Calculated properties

PBEsol+U predicts that ordered Hf0.5Ti0.5O2 (Pmmm) has a calculated band gap of 2.19 eV. As measured, Hf0.5Ti0.5O2 (orthorhombic, Pbcn) has an optical gap of 3.42 eV (nanostructure, nanocrystalline sputtered film, allowed indirect transition, optical transmission).

PBEsol predicts that neutral lithium at an interstitial site in willemite-II Si3N4 (I-43d) (28 atoms per supercell) (remark: doubtful) has a net spin moment of the cell of 0.024 μB and a largest spin moment on one atom of 0.001 μB.

PBEsol predicts that the (100) facet of LiMnAs (P4/nmm) (slab thickness = 7.6 Å) (remark: not the ground state) has a work function of 3.32 eV.

PET-OMat-S (machine-learned potential) gives GeSi3C3Sn (P3m1) an elastic constant C44 of 76.83 GPa.

PBEsol gives CoNi3Si4 (Pm) a mean distance from Co to its 10 nearest neighbours of 2.447 Å.

r²SCAN predicts that TaWMo2P4 (Amm2) has a density of states within about 0.4 eV of the Fermi level of 0.395 states/eV per atom.

HSE06@PBE predicts that neutral antisite antimony on the bismuth sublattice (next to 4 Se and 2 Te) in a sheet of Bi2InSbTe3Se3 (20 atoms per supercell) has an electron affinity of 4.60 eV.

PBE predicts that the (001) facet of β-FeB (Pnma) (slab thickness = 8.0 Å) has a mean distance to the nearest neighbour of 1.917 Å, a distance between the film's outermost nuclei of 7.018 Å and a shortest distance between two atoms of 1.662 Å.

PET-OMat-S (machine-learned potential) gives TiW4 (R-3m) (remark: without LO-TO splitting) a highest zone-center phonon frequency of 277 cm-1.

WC predicts that the (11-20) facet of InAlO3 (R3m) (slab thickness = 8.1 Å) has a calculated band gap of 1.57 eV.

PET-OMat-S (machine-learned potential) predicts that a neutral Se-on-Te antisite (site 3 of 3) in Cd6SSe2Te3 (P3m1) (36-atom cell, from the pure elements) has a formation energy of -0.38 eV.

PBEsol predicts that the (11-20) facet of CoCuAl3 (P3m1) (slab thickness = 4.0 Å) has a mean distance to the nearest neighbour of 2.398 Å, a distance between the film's outermost nuclei of 2.302 Å and a shortest distance between two atoms of 2.353 Å.